With r²SCAN+rVV10, we obtain for Y substituting for Hf paired with an O vacancy at the 180° domain wall on (110) in polar orthorhombic (Pca2₁) Hf0.5Zr0.5O2 (tetragonal mode reversed, polar layers unshifted, cations ordered in alternating (001) planes, net defect charge +1, positions (0, 0, 0) and (0.25, -0.25, 0.25) in the non-polar parent unit cell, O site with CN = 3, 74 Å² of wall per defect pair) a shortest bond of Y (at its best place at the wall) of 2.14 Å, a Bader charge of Y (at its best place at the wall) of 2.24 e, a shortest bond of Y (in its preferred domain) of 2.13 Å and a Bader charge of Y (in its preferred domain) of 2.22 e.